First-principles data

Within Boltzmann transport with scattering in proportion to the density of states (r²SCAN's bands fitted to HSE06's, with spin-orbit coupling), Li3Ti3Ta2Co5Ge5 (space group C2) is found to have a Seebeck coefficient at 600 K and an electron concentration of 10²¹ cm⁻³ with a scattering rate proportional to the density of states of -120 μV K⁻¹ and a Seebeck coefficient α with DOS-proportional scattering at a p-type doping level of 10²¹ cm⁻³ and 600 K of 130 μV K⁻¹.

pyrite-type nickel diarsenide (temperature: 600, bands: hse06, doping: 21) was studied in Boltzmann transport with scattering in proportion to the density of states (r²SCAN's bands fitted to HSE06's, with spin-orbit coupling), where its Seebeck coefficient at 600 K and an electron concentration of 10²¹ cm⁻³ with a scattering rate proportional to the density of states equals -11 μV K⁻¹ and its Seebeck coefficient α with DOS-proportional scattering at a p-type doping level of 10²¹ cm⁻³ and 600 K equals 39 μV K⁻¹.

RhPTe (space group Pbca) (temperature: 600, bands: hse06, doping: 21) was studied in Boltzmann transport with scattering in proportion to the density of states (r²SCAN's bands fitted to HSE06's, with spin-orbit coupling), where its Seebeck coefficient at 600 K and an electron concentration of 10²¹ cm⁻³ with a scattering rate proportional to the density of states equals -26 μV K⁻¹ and its Seebeck coefficient α with DOS-proportional scattering at a p-type doping level of 10²¹ cm⁻³ and 600 K equals 3 μV K⁻¹.

Within Boltzmann transport with scattering in proportion to the density of states (r²SCAN's bands fitted to HSE06's, with spin-orbit coupling), Mg2Ni3O8 (space group P63mc) (temperature: 600, bands: hse06, doping: 21) is found to have a Seebeck coefficient at 600 K and an electron concentration of 10²¹ cm⁻³ with a scattering rate proportional to the density of states of -67 μV K⁻¹ and a Seebeck coefficient α with DOS-proportional scattering at a p-type doping level of 10²¹ cm⁻³ and 600 K of 147 μV K⁻¹.